Computed values

the reaction CH3C* → CH3* + C* on Al/Ir-terminated IrAl(110) by optB88-vdW//rev-vdW-DF2 (remark: the same calculation in rev-vdW-DF2 missed its lab check) -> reaction barrier measured from the adsorbed reactant 1.97 eV
reaction Al(C2H5)2(EtCp)* → Al(C2H5)(EtCp)* + C2H5* on Al/Co-terminated CoAl(110) by optB88-vdW//rev-vdW-DF2 (remark: the same calculation in rev-vdW-DF2 missed its lab check) -> reaction barrier measured from the adsorbed reactant 0.05 eV, transition-state level on the energy profile, with the gas-phase reactant as zero -2.78 eV
*CH3CH2C → *CH3CHC + *H over Ru(0001) by r2SCAN+rVV10//rev-vdW-DF2 (remark: the same calculation in rev-vdW-DF2 missed its lab check) -> reaction barrier measured from the adsorbed reactant 0.31 eV
the reaction SiF2CH3* → SiFCH3* + F* on Ir(111) by r2SCAN+rVV10//rev-vdW-DF2 (remark: the same calculation in rev-vdW-DF2 missed its lab check) -> reaction barrier measured from the adsorbed reactant 1.45 eV
the reaction Mo(NH)F2* → MoNF2* + H* on Mo/N-terminated β-Mo2N(001) by rev-vdW-DF2 (remark: this method missed its lab check; the barrier may be too low, as DFT didn't follow the whole path) -> reaction barrier measured from the adsorbed reactant 1.13 eV
dissociation of adsorbed cyclo[CH2CH2CHCHCH] into adsorbed CpH and H on the Ni/Si-terminated NiSi(111) surface by RPBE//rev-vdW-DF2 -> reaction barrier measured from the adsorbed reactant 1.48 eV
dissociation of adsorbed SiF2I into SiF2* and I* on Si-terminated NbSi2(10-12) by RPBE//rev-vdW-DF2 -> reaction barrier measured from the adsorbed reactant 0.13 eV
surface reaction MoO2F_ads → MoO2_ads + F_ads on Mo(110) with 7.1 × 10¹⁴ cm⁻² of preadsorbed C, 1.12 nm² of surface per periodic cell by r2SCAN+rVV10//rev-vdW-DF2 (remark: the same calculation in rev-vdW-DF2 missed its lab check on clean surfaces' barriers; the surface itself rearranges; the layer has a lower arrangement that the search missed; the barrier may be too high, as the path starts above the reactants' lowest state; the search may have missed a lower arrangement of the layer; may include a further rebuilding of the surface; DFT didn't follow the whole path) -> reaction barrier measured from the adsorbed reactant 0.56 eV
the reaction C2H2* → 2 CH* on Si-terminated hexagonal MoSi2(10-11) by rev-vdW-DF2 (remark: this method missed its lab check; a much lower path may exist) -> reaction barrier measured from the adsorbed reactant 1.60 eV, transition-state level on the energy profile, with the gas-phase reactant as zero -1.14 eV
decomposition of surface-bound CH3 to CH2* and H* on Ru/Si-terminated CsCl-type RuSi (110) by optB88-vdW//rev-vdW-DF2 (remark: the same calculation in rev-vdW-DF2 missed its lab check) -> reaction barrier measured from the adsorbed reactant 0.82 eV
dissociation of adsorbed SiHI into SiH* and I* on Si-terminated Mo3Si(110) by r2SCAN+rVV10//rev-vdW-DF2 (remark: the same calculation in rev-vdW-DF2 missed its lab check) -> reaction barrier measured from the adsorbed reactant 0.09 eV
dissociation of adsorbed SiHCH2CHCH2 into SiCH2CHCH2* and H* on Si-terminated NiSi2(111) by rev-vdW-DF2 (remark: this method missed its lab check) -> reaction barrier measured from the adsorbed reactant 0.76 eV
splitting of cyclo[CH(O)CH2CH2CHCHCH2CH2CH] into cycloocta-1,5-diene and atomic oxygen on rhodium (211) (all species adsorbed), cod: 1,5-cyclooctadiene by r2SCAN+rVV10//rev-vdW-DF2 (remark: the same calculation in rev-vdW-DF2 missed its lab check; the slab's lower magnetic state isn't used) -> reaction barrier measured from the adsorbed reactant 0.87 eV
*CH3N(CH3)CH2CN(CH3)CH3 → *CH3N(CH2)CH2CN(CH3)CH3 + *H over Ni(111) by r2SCAN+rVV10//rev-vdW-DF2 (remark: the same calculation in rev-vdW-DF2 missed its lab check) -> reaction barrier measured from the adsorbed reactant 0.81 eV
surface reaction AlClI* → AlI* + Cl* on the Al-terminated γ-TiAl(110) surface by r2SCAN+rVV10//rev-vdW-DF2 (remark: the same calculation in rev-vdW-DF2 missed its lab check; the slab's lower magnetic state isn't used) -> reaction barrier measured from the adsorbed reactant 0.39 eV
*CH2CHCC → *CHCHCC + *H over Cu(111) by r2SCAN+rVV10//rev-vdW-DF2 (remark: the same calculation in rev-vdW-DF2 missed its lab check) -> reaction barrier measured from the adsorbed reactant 0.99 eV
TiHNCl* dissociation to TiHN* + Cl* on the TiN(100) surface exposing both N and Ti by r2SCAN+rVV10//rev-vdW-DF2 (remark: the same calculation in rev-vdW-DF2 missed its lab check) -> reaction barrier measured from the adsorbed reactant 1.44 eV
loss of one H atom from adsorbed CH3CH(CH3)NCHCH3 to the surface, forming CH3CH(CH3)NCCH3* and H*, on Al-terminated CuAl2(001) (θ phase) by rev-vdW-DF2 (remark: this method missed its lab check) -> reaction barrier measured from the adsorbed reactant 1.11 eV, transition-state level on the energy profile, with the gas-phase reactant as zero -1.04 eV
dissociation of adsorbed CH3C(CH2)NC(CH3)NCCH3 into adsorbed CH3CNC(CH3)NC(CH2)CH2 and an adsorbed H atom on Ni-terminated δ-Ni2Si(100) (axes b < a < c) by optB88-vdW//rev-vdW-DF2 (remark: the same calculation in rev-vdW-DF2 missed its lab check) -> reaction barrier measured from the adsorbed reactant 0.93 eV
SiH3I* dissociation to SiH2I* + H* on the Ti5Si3(0001) surface exposing both Si and Ti by RPBE//rev-vdW-DF2 (remark: its magnetic state may differ from rev-vdW-DF2's; the program warned about an electronic state; an adsorbate has partly split; the barrier may be too low, as DFT didn't follow the whole path; it probably has a faster way to split) -> reaction barrier measured from the adsorbed reactant 0.41 eV
surface reaction SiH3SiH2SiH2_ads → SiH2SiH2_ads + SiH3_ads on C54 TiSi2(111), Si termination by RPBE//rev-vdW-DF2 -> reaction barrier measured from the adsorbed reactant 0.35 eV
dissociation of adsorbed AlH(CH3)2F into AlH(CH3)2* and F* on Al-terminated Al3Ta(110) by r2SCAN+rVV10//rev-vdW-DF2 (remark: the same calculation in rev-vdW-DF2 missed its lab check) -> reaction barrier measured from the adsorbed reactant 0.64 eV
Al(CH2CHCH2)(C2H5)2(ads) → Al(CH2CHCH2)(C2H5)(ads) + C2H5(ads) on mixed-terminated (Al/Ni) NiAl(110) by rev-vdW-DF2 (remark: this method missed its lab check) -> reaction barrier measured from the adsorbed reactant 0.37 eV, transition-state level on the energy profile, with the gas-phase reactant as zero -1.11 eV
reaction CoCp(CO)* → Co(CO)* + (Cp)* on Co/Si-terminated CoSi(100) by r2SCAN+rVV10//rev-vdW-DF2 (remark: the same calculation in rev-vdW-DF2 missed its lab check; the slab's lower magnetic state isn't used) -> reaction barrier measured from the adsorbed reactant 1.43 eV
the reaction cyclo[CH(SiH3)CHCHCHCH]* → (Cp)* + SiH3* on Si-terminated TaSi2(10-12) by RPBE//rev-vdW-DF2 (remark: an adsorbed state has a lower form, perhaps behind a barrier) -> reaction barrier measured from the adsorbed reactant 0.21 eV
the reaction N(CH3)3* → CH3N(CH2)CH3* + H* on Al-terminated Al3Ti(110) by r2SCAN+rVV10//rev-vdW-DF2 (remark: the same calculation in rev-vdW-DF2 missed its lab check) -> reaction barrier measured from the adsorbed reactant 1.63 eV, transition-state level on the energy profile, with the gas-phase reactant as zero 0.50 eV
reaction Al(acac)* → Al* + acac* on Al/Rh-terminated RhAl(110), acac: acetylacetonate by r2SCAN+rVV10//rev-vdW-DF2 (remark: the same calculation in rev-vdW-DF2 missed its lab check; the saddle has no imaginary mode on a rigid slab; the barrier may be too low, as DFT didn't follow the whole path; DFT didn't follow the whole path) -> reaction barrier measured from the adsorbed reactant 2.49 eV
splitting of chemisorbed WOI4 into adsorbed WOI3 and an iodine adatom on Si-terminated WSi2(112) with the tetragonal structure by rev-vdW-DF2 (remark: this method missed its lab check; the surface itself rearranges) -> reaction barrier measured from the adsorbed reactant 0.16 eV, transition-state level on the energy profile, with the gas-phase reactant as zero -3.51 eV